Computed values

According to WC, V$_{5}$RuGe$_{2}$ (P-4m2, #115) (remark: doubtful: it includes the strain energy of another functional's geometry) has a formation energy per atom of -0.45 eV per atom.
At the DFT (PBEsol) level, Pb$_{3}$Hg$_{5}$Te$_{8}$ (P3m1, #156) shows a formation energy per atom of -0.12 eV per atom.
According to hybrid DFT (HSE06), Y$_{4}$Co$_{2}$Sn$_{5}$ (C2/m, #12) has a formation energy per atom of -0.57 eV per atom.
At the DFT (r2SCAN) level, BaPbHfNbO6 (P42/mmc) shows a formation energy per atom of -2.96 eV per atom.
At the DFT-LDA level, Al$_{7}$P$_{2}$AsSb$_{4}$ (R3m, #160) (remark: doubtful: it includes the strain energy of another functional's geometry) shows a formation energy per atom of -0.27 eV per atom.
At the DFT (r2SCAN) level, Na$_{2}$ZnSiSe$_{4}$ (I-4, #82) shows a formation energy per atom of -0.96 eV per atom.
At the DFT-LDA level, Sc$_{3}$AlGaN$_{5}$ (Imm2, #44) (remark: doubtful: it includes the strain energy of another functional's geometry) shows a formation energy per atom of -1.92 eV per atom.
At the PET-OMAD-S (machine-learned potential) level, SnGePb4 (Cm) shows a formation energy per atom of 0.22 eV per atom.
At the MACE-MPA-0 (machine-learned potential) level, ordered Mg$_{0.75}$Zn$_{0.25}$O (R-3m, #166) shows a formation energy per atom of -2.48 eV per atom.
According to rSCAN, CdHg3Pb2Si2P8 (C2) (remark: doubtful: it includes the strain energy of another functional's geometry) has a formation energy per atom of 0.03 eV per atom.
According to hybrid DFT (HSE06), LiGeBiSe$_{3}$ (P3m1, #156) (P3m1-ordered, unlike-pair fraction 50%) has a formation energy per atom of -0.55 eV per atom.
According to MACE-MPA-0 (machine-learned potential), Co$_{4}$IrPtNi$_{2}$Al$_{8}$ (Fmm2, #42) has a formation energy per atom of -0.69 eV per atom.
According to PET-OMat-S (machine-learned potential), MgGeSi$_{2}$N$_{4}$ (I-4, #82) has a formation energy per atom of -0.69 eV per atom.
At the DFT (r2SCAN) level, In$_{4}$P$_{2}$BiSb (Pmm2, #25) shows a formation energy per atom of -0.19 eV per atom.
At the DFT (PBEsol) level, Pb7S2SeTe4 (R3m) shows a formation energy per atom of -0.43 eV per atom.
According to DFT (r2SCAN), KAlSeTe (P2$_{1}$, #4) has a formation energy per atom of -1.11 eV per atom.
At the r2SCAN+rVV10 level, RaSrSTe (R3m) shows a formation energy per atom of -2.18 eV per atom.
At the DFT-LDA level, LiSc$_{2}$NbO$_{6}$ (R3, #146) shows a formation energy per atom of -3.40 eV per atom.
At the DFT (PBEsol) level, Cd$_{2}$Zn$_{3}$SSe$_{4}$ (R3m, #160) shows a formation energy per atom of -0.62 eV per atom.
At the RPA@r2SCAN level, CaRu$_{2}$BGe$_{2}$ (P4/mmm, #123) shows a formation energy per atom of -0.42 eV per atom.
According to DFT (r2SCAN), BaSrHfS4 (Cmmm) has a formation energy per atom of -2.19 eV per atom.
According to PBEsol+D3(BJ), Li2Ga2Se3Te (C2) has a formation energy per atom of -0.77 eV per atom.
At the DFT (r2SCAN) level, Fe$_{3}$MnSi$_{4}$ (R3, #146) shows a formation energy per atom of -0.29 eV per atom.
According to SCAN, Li3AsSSe3 (Amm2) (Cm order with 42% unlike pairs) (remark: doubtful: it includes the strain energy of another functional's geometry) has a formation energy per atom of -0.70 eV per atom.
At the PET-OMat-S (machine-learned potential) level, V$_{2}$CrTi (P4/mmm, #123) shows a formation energy per atom of 0.09 eV per atom.
According to DFT (PBEsol), Cd$_{6}$Hg$_{2}$Se$_{5}$Te$_{3}$ (P3m1, #156) has a formation energy per atom of -0.39 eV per atom.
According to DFT (r2SCAN), RuIr2Ge (Fm-3m) (remark: doubtful) has a formation energy per atom of 0.33 eV per atom.
At the DFT (r2SCAN) level, Hf$_{3}$AgCu$_{2}$Zn$_{3}$ (P-62m, #189) shows a formation energy per atom of -0.20 eV per atom.
At the hybrid DFT (HSE06) level, V$_{7}$Ni (I4/mmm, #139) (remark: doubtful: it includes the strain energy of another functional's geometry) shows a formation energy per atom of -0.05 eV per atom.
According to DFT-LDA, SrCoZnGa$_{2}$ (P4/mmm, #123) has a formation energy per atom of -0.34 eV per atom.
At the DFT (r2SCAN) level, FePtNi3 (Imm2) shows a formation energy per atom of -0.11 eV per atom.
At the PET-MAD-S 1.6 (machine-learned potential) level, GePb$_{10}$C$_{3}$ (R3m, #160) (remark: doubtful: it includes the strain energy of another functional's geometry) shows a formation energy per atom of 0.85 eV per atom.